Calculated properties

Ga3PAs2 [P3m1] | GFN1-xTB (tight binding) | c44 28.47 GPa | polycrystalline Poisson's ratio ν (Hill average) 0.278 | empirically estimated Vickers hardness 4.770 GPa | longitudinal wave velocity of the polycrystalline aggregate 4.729 km/s | vt (polycrystal) 2.621 km/s | Debye temperature from elastic constants 303.6 K
AlGaInAs₃ [P3m1] | GFN1-xTB (tight binding) | c44 12.50 GPa | polycrystalline Poisson's ratio ν (Hill average) 0.368 | empirically estimated Vickers hardness 2.644 GPa | longitudinal wave velocity of the polycrystalline aggregate 4.068 km/s | vt (polycrystal) 1.860 km/s | Debye temperature from elastic constants 216.8 K